Computed values

formula; system; theory; remark; O 1s core-level binding energy shift relative to the O average in the defect-free film [eV]
amorphous InGaZnO4; "O atom (neighbours Ga at 1.84 Å (which has 4 O), Ga at 1.84 Å (4 O), Zn at 2.03 Å (4 O); 3.77 Å from the defect) at an O vacancy (charge 0; the missing O was bonded to 1 In and 2 Ga; nearest metals Ga at 1.9 Å, In at 2.2 Å, Ga at 3.0 Å, In at 3.0 Å and Zn at 3.5 Å)"; HSE06 ΔSCF on r2SCAN geometries; "not checked against measurements; a learned potential made the glass; includes a lasting rearrangement of the glass"; 0.25